DFT results

Formula, Space group, Case, Theory, Electron effective mass m* [m_e]
Ti3Sr2BaO9, Cmmm, -, PBE, 0.59
kappa-aluminium oxide, -, "(001) biaxial strain, ε∥ = +2%, ε⊥ = 0", r2SCAN, 0.37
SnSiGeO6, P1, "(001) biaxial strain, ε = -1.5%", r²SCAN+rVV10, 0.46
Zn4S3Te, Cm, -, PBE, 0.14